Al on Hf's site near the interface of monoclinic HfO2(001) on amorphous SiO2, 0.6 Å into the monoclinic HfO2 from interface 2, at a site bonded to 7 O by HSE06 (remark: one site in one model; this method missed its lab check) => transition level above valence band of monoclinic HfO2 (0/-1) 1.07 eV, transition level below conduction band of monoclinic HfO2 (0/-1) 4.61 eV, transition level above valence band of amorphous SiO2 (0/-1) 1.68 eV, transition level below conduction band of amorphous SiO2 (0/-1) 5.79 eV